When the etch step *RuO3 + *Cl → RuO3Cl(g) (the Ru is an adatom, and takes Cl from the terrace) on Ru(0001) with 4.0 Cl/nm² on the terrace (periodic surface cell, 1.01 nm² in area) is calculated with r2SCAN+rVV10 (remark: the open-shell product is less sure), the ZPE correction to ΔE$_r$ to the separated products is -0.03 eV. When monoclinic (P21/c) ZrO2 with Bi on 6.25% of the cation sites and compensating vacancies on 1.56% of the O sites (stress-free, one quasi-random Zr30Bi2O63 cell) is calculated with r2SCAN (remark: not checked against measurements), the direction-averaged optical permittivity is 4.95. When the Si-terminated fluorite NiSi2(111) / 4 atomic planes of bcc Ta(110) / Si-terminated fluorite NiSi2(111) junction (stack listed bottom to top, 5:8:5 surface unit cells, maximum strain 1.2%, twist between close-packed rows of successive crystals 25° then 25°, leads aligned) is calculated with PBEsol (remark: the same calculation in r2SCAN missed its lab check; an idealized interface), the W$_{ad}$ of the Ta/upper NiSi$_2$ interface is 3.43 J m-2. When SiBr adsorbed on Si-terminated Mo3Si(110) is calculated with rev-vdW-DF2 (remark: this method missed its lab check), the formation energy E$_f$ with respect to gaseous SiH$_4$, HBr and H$_2$ is -1.57 eV. When Si$_{i}$ migration in rutile germanium oxide (path: the lowest for long-range travel along one line, charge +4) is calculated with HSE06 (remark: not checked against measurements), the lowest principal value of the elastic dipole difference, saddle point minus orientation-averaged ground state (positive = expansive) is -1.2 eV, the intermediate principal value of the saddle-point elastic dipole tensor relative to the orientation-averaged ground state (positive = expansive) is -1.2 eV and the largest eigenvalue of ΔP$_{ij}$ = P$_{ij}$(saddle) − ⟨P$_{ij}$(ground state)⟩ averaged over orientations (positive for lattice expansion) is 0.0 eV. When substitutional zirconium on the cobalt site (ZrCo) in CaF2-type cobalt disilicide is calculated with r2SCAN (remark: not checked against measurements), the lowest principal elastic dipole moment (positive sign: defect expands the lattice) is 9.5 eV, the second-largest principal component of the elastic dipole tensor (positive if the defect expands the lattice) is 27.7 eV and the maximum eigenvalue of the elastic dipole tensor P$_{ij}$ (positive = expansive) is 27.7 eV. When an antiparallel bilayer of boron phosphide on MoS2 in AbA Ba stacking (site order bottom to top, uppercase = anion, coherently strained layers) is calculated with rev-vdW-DF2 in Quantum ESPRESSO on VASP's geometries (remark: not checked against measurements), the change in electrostatic potential from the bottom vacuum to the top vacuum is 164.8 mV. We ran G0W0 from r2SCAN + r2SCAN relaxation energies on W on Zr's site in ZrO2 (Pca21) (remark: spin-orbit coupling matters here, and is left out; less sure for a partly filled d or f shell; the carriers may be the host's own; a charge may not be stable; the host's gap may be too narrow; not converged with the cell's size; not checked against measurements) and found that its ε(3−/4−) − E$_v$ is 5.28 eV. We ran scalar-relativistic MP2 on the isolated neutral Ge–Au diatomic system (pair energy minus the sum of the isolated-atom energies, lowest state found) (remark: not checked against measurements) and found that its pair interaction energy at an interatomic distance of 0.9 Å is 327.5 eV, its pair interaction energy at an interatomic distance of 1 Å is 205.2 eV, its pair interaction energy at an interatomic distance of 1.1 Å is 127.7 eV, its pair interaction energy at an interatomic distance of 1.2 Å is 79.09 eV, its pair interaction energy at an interatomic distance of 1.3 Å is 48.41 eV and its pair interaction energy at an interatomic distance of 1.4 Å is 29.09 eV. When Y-P co-doped m-HfO$_2$ (P21/c), 9.38 cat% Y and 9.38 cat% P (relaxed lattice parameters and positions (zero stress), one Hf$_{26}$Y$_3$P$_3$O$_{64}$ SQS, no configurational averaging) is calculated with r2SCAN+rVV10, the CN_eff(Y) is 6.2, the average bond distance of Y to its bonded neighbors is 2.240 angstrom, the CN_eff(Hf) is 6.3, the average bond distance of Hf to its bonded neighbors is 2.112 angstrom, the CN_eff(P) is 4.0 and the average bond distance of P to its bonded neighbors is 1.555 angstrom. When LaRhIn (P$\bar{6}$2m, hexagonal) (after r2SCAN structural relaxation) is calculated with r2SCAN with spin–orbit coupling + Boltzmann transport with a constant mean free path (remark: the same calculation in r2SCAN missed its lab check), the Hall carrier concentration n$_H$ at 295 K (from the magnitude of the mean R$_H$) is 21.5 ×10²² cm⁻³ and the 295 K Hall mobility per nm of MFP is 0.160 cm² V⁻¹ s⁻¹. We ran HISS on Au on Si's site next to interstitial F in diamond cubic Si (Fd-3m) (net spin 2 μB at charge 0 and 1 μB at charge -1) (remark: it has rearranged away from the named sites; the spin is unsure; one vibration describes it poorly; from an extrapolated curve; such barriers missed their lab check, and real ones can be far lower) and found that its ΔE$_b$ for electron capture, q = 0 (classical, from potential energy curves along the configuration coordinate) is 0.10 eV. We ran RPBE//r2SCAN+rVV10 on the reaction O-H* + SiH3(NiPr2) → O-SiH3* + HNiPr2 (first ligand exchange) on wurtzite-phase ZnO(0001) ALD starting surface with 5.6 bridging hydroxyls (OH) per nm² (slab model with a 1.08 nm² lateral cell) (remark: r2SCAN+rVV10 missed its lab check on barriers; a barrierless path may exist; other bonds change too; the polar slab has an unscreened field) and found that its activation barrier relative to the adsorbed state is 0.48 eV and its overall barrier height, largest energy difference between any state and a later, higher one, counting desorption is 0.48 eV. We ran LAK on r2SCAN geometries on a Ga atom (neighbours O at 1.89, 1.94, 1.97 and 1.99 Å; H at 1.64 Å; nearest metal In at 2.97 Å; 1.64 Å from the defect) at an O vacancy holding one H (charge 0; as H on metal; the missing O was bonded to 2 In, 1 Ga and 1 Zn; nearest metals Ga at 2.1 Å, In at 2.2 Å, Zn at 2.3 Å, In at 2.3 Å and Zn at 3.3 Å) in InGaZnO$_4$ with an amorphous structure (remark: not checked against measurements; a learned potential made the glass; the structure isn't a minimum in HSE06; it may ionize in a larger cell; the isotropic part lacks core polarization; this form is never the stable one in HSE06) and found that its isotropic ⁶⁹Ga hyperfine interaction A$_{iso}$ is 180 MHz, its ⁶⁹Ga hyperfine tensor principal component with the smallest absolute value is 171 MHz, its principal value of A(⁶⁹Ga) with the second-largest magnitude is 172 MHz and its largest-magnitude principal value of the ⁶⁹Ga hyperfine tensor is 199 MHz. When monoclinic ZrO$_2$, space group P21/c, doped with neodymium (12.5% of cation sites) and containing 3.12% compensating oxygen vacancies (relaxed lattice parameters and positions (zero stress), one Zr$_{28}$Nd$_4$O$_{62}$ SQS, no configurational averaging) is calculated with LDA, the average clamped static dielectric constant is 19.6, the smallest principal value of ε$_r$^S (static) is 16.8, the intermediate principal clamped static permittivity ε^S is 20.2 and the maximum principal value of the clamped static dielectric tensor (constant strain) is 21.9. When the gas-phase ion-pair formation e⁻ + LaF3 → LaF2⁺ + F⁻ + e⁻ is calculated with ωB97M-V//ωB97X-D3(BJ) (remark: not checked against measurements), the thermochemical threshold at 0 K is 8.95 eV. When Ag(C$_3$H$_4$N$_2$)(H$_2$O)$_2$⁺ (aq) (trigonal planar, singlet, ligand bound by 1 ring N, protonated at ring N; ligand, in any protonation state: pyrazole) is calculated with B3LYP-D4/C-PCM with 12 explicit outer waters, the average Ag–N(ring) bond length is 2.162 angstrom, the mean bond length ⟨Ag–O$_w$⟩ is 2.380 angstrom, the n$_{HB}$ donated to outer-shell waters is 5 and the number of hydrogen bonds donated to the solute by outer-shell water molecules is 2. We ran r2SCAN ΔSCF on HSE06 geometries on a Si atom (bonded to 4 Si at 2.33 to 2.34 Å; 2.6 Å from the defect's centre; 8.9 Å into the Si from the interface) at interstitial H (charge -1; 9.0 Å into the Si from the interface) in a stack of 1.5% biaxially compressed SiO$_2$/Si(001) (remark: atoms' shifts narrowly missed their lab check; one small model of the interface; the frozen core made Si's shifts 12% too large in test molecules) and found that its Si 2p binding energy shift with respect to the average in the interior of defect-free silicon is -0.56 eV. We ran r2SCAN-D4//ωB97X-D3(BJ) on the gas-phase dissociative electron attachment e⁻ + WO2(OH)(OtBu) → WO(OH)(OtBu)⁻ + O (remark: not checked against measurements) and found that its thermochemical threshold at 0 K is 6.71 eV. We ran rev-vdW-DF2 on the band of the bend of OH bonded to Si (mixed with the Si-O stretch of OH bonded to Si; motion of the slab's own bonds; the higher in wavenumber of 2 such; 4 modes per cell) at the reacting site before the step O-H* + SiPh(OMe)3 → O-SiPh(OMe)2* + MeOH on α-cristobalite SiO2(101) with 4.9 single silanols per nm² (1.6 nm² cell) (remark: not checked against measurements) and found that its out-of-plane IR intensity per cell is 89 km/mol. When substitutional tantalum on the boron site (TaB) in cubic boron arsenide is calculated with r2SCAN with HSE06 band edges (remark: a charge may not be stable), the most positive stable charge is 2 e and the lower limit of the stable charge states is -2 e. We ran transition-state theory with Eckart tunneling on PW6B95-D3(BJ)//ωB97X-D3(BJ) on the gas-phase reaction MoO2Br2 + Si(NH2)4 → MoO2(NHSi(NH2)3)Br + HBr (second reactant: a molecular model of an amino group; surface modeled: silicon nitride) (remark: not checked against measurements; the pair has a much lower bound form, so the molecule may stay on the site instead; another of the model's groups binds in the highest saddle, which may lie too low) and found that its decadic logarithm of the reaction rate constant in cm³ per molecule per second at 100 °C in the high-pressure limit is -15.2, its decadic logarithm of the reaction rate constant in cm³ per molecule per second at 200 °C in the high-pressure limit is -15.3, its decadic logarithm of the reaction rate constant in cm³ per molecule per second at 300 °C in the high-pressure limit is -15.4 and its decadic logarithm of the reaction rate constant in cm³ per molecule per second at 400 °C in the high-pressure limit is -15.5. When cobalt diffusion via vacancies in V$_2$AlC (vanadium aluminum carbide) (P6$_3$/mmc, hexagonal) (Al-site substitutional–vacancy pair, vacancy also on the Al site) is calculated with RPBE on r2SCAN geometries (remark: not checked against measurements; activation energies built on it missed their lab check), the in-plane migration barrier, (001) plane is 0.83 eV and the highest saddle-point energy for solute jumps, relative to the most stable solute–vacancy pair is 0.83 eV. When the isolated neutral Zn–Sb diatomic system (lowest electronic state found, classical scattering, repulsive part of the potential, vs. center-of-mass energy) is calculated with scalar-relativistic ωB97M-V (remark: not checked against measurements), the momentum transfer cross-section σ$_{mt}$ at a collision energy of 100 eV is 4.44 Å², the momentum transfer cross-section σ$_{mt}$ at a collision energy of 300 eV is 2.86 Å², the momentum transfer cross-section σ$_{mt}$ at a collision energy of 1000 eV is 1.58 Å² and the momentum transfer cross-section σ$_{mt}$ at a collision energy of 3000 eV is 0.832 Å². We ran rev-vdW-DF2//r2SCAN+rVV10 on the etch step F2(g) → F (on a further H) + F (on a further N), with the surface's N-H parted, which frees HF (the first reaction of F2 near the Si-N back bond of (*N)SiF3; once the site has reacted with 2 HF) on non-crystalline Si$_3$N$_4$ with areal densities of 4.3 fluorine atoms/nm² and 4.3 NH groups/nm² (at a site with one Si that starts bonded to F at 1.57, F at 1.58, F at 1.58 and N at 1.67 Å, 1.16 nm² cell) (remark: not checked against measurements; its edge-sharing tetrahedra may be unusually reactive; one patch of a glass that a learned potential made; one site of one small amorphous model; the surface is metastable, as it has a lower form) and found that its product energy minus the sum of the isolated reactant energies is -1.48 eV. When a Zn atom (neighbours O at 1.91, 1.95 and 2.02 Å; nearest metal Zn at 2.66 Å; 2.32 Å from the defect) at an O vacancy (charge +1; the missing O was bonded to 1 In and 3 Zn; nearest metals Zn at 1.3 Å, Zn at 1.7 Å, Zn at 2.3 Å, In at 2.6 Å and Zn at 3.3 Å) in amorphous InZnO_x (In/Zn = 1/5) is calculated with HSE06 on r2SCAN geometries (remark: a learned potential made the glass; it may ionize in a larger cell; this form is never the stable one in HSE06), the s-like net spin within the atom's PAW radius is 0.003 electrons, the atomic p spin population (PAW sphere) is 0.001 electrons and the net spin of d character in the atom's projector augmented-wave sphere is 0.005 electrons. We ran ωB97M(2)//PBE0-D3(BJ) on the gas-phase reaction Mn(CO)4 → Mn(CO)3 + CO (remark: this method missed its lab check; the functionals disagree widely; far from the other functionals; a ground state's spin is unsure) and found that its bond dissociation enthalpy (BDE) at 298 K is 203.1 kJ/mol. When Co at the Σ5 (310)[001] symmetric tilt grain boundary in fcc Cu (substituting for Cu, 2.47 solute atoms per nm²) is calculated with PBEsol + Landauer transport (remark: the same calculation in r2SCAN missed its lab check on pure metals' clean boundaries; the functionals differ widely on the added resistance; what a magnetic solute adds depends strongly on the functional; may not be converged), the spin-up resistance-area product is 0.326 fΩ m² and the spin-down specific resistance is 1.11 fΩ m². When an O vacancy in amorphous Ga2O3 (180-atom sample no. 2, Fermi level at the conduction band minimum, against ½O2) is calculated with HSE06 (remark: a learned potential made the glass; not checked against measurements), the formation energy of the most stable site plus percolation barrier for migration, charge +2 is 5.18 eV. We ran r2SCAN+rVV10 on molybdenum at an interstitial site (Mo$_{i}$) in h-boron nitride (P6$_3$/mmc, hexagonal) and found that its QTAIM charge of the Mo atom with the defect in the +2 charge state is 1.33 e, its QTAIM charge of the Mo atom with the defect in the +1 charge state is 1.05 e, its QTAIM charge of the Mo atom with the defect in the 0 charge state is 0.66 e and its QTAIM charge of the Mo atom with the defect in the -2 charge state is 0.43 e. We ran r2SCAN on SrNiGe$_2$ (Cmcm, orthorhombic) (crystal structure from r2SCAN, cell edges c, a, b in order of increasing length) and found that its G/A (ballistic) across (001) is 0.679 ×10¹⁵ S/m², its G/A (ballistic) across (100) is 0.549 ×10¹⁵ S/m², its G/A (ballistic) across (010) is 0.373 ×10¹⁵ S/m², its G/A (ballistic) across (110) is 0.545 ×10¹⁵ S/m², its G/A (ballistic) across (101) is 0.609 ×10¹⁵ S/m² and its G/A (ballistic) across (011) is 0.667 ×10¹⁵ S/m². When an O atom (bonded to 1 In and 2 Ga at 1.84 to 2.16 Å) in amorphous In-Ga-Zn oxide (In:Ga:Zn = 5:1:3) (defect-free, quenched sample 1) is calculated with HSE06 on r2SCAN geometries (remark: such values missed their lab check; a learned potential made the glass), the nuclear quadrupole coupling constant C_Q of ¹⁷O is 5.59 MHz.